Computed values

When Ca6Ni3PdRh2 [Immm] is calculated with LDA, the D(E) averaged from about 0.4 eV below to about 0.4 eV above E_F is 0.476 states/eV per atom and the energy of mixing ΔE_mix (reference states: Ca2NiPd and Ca2NiRh, both in space group Fm-3m) is 3.095 meV atom⁻¹.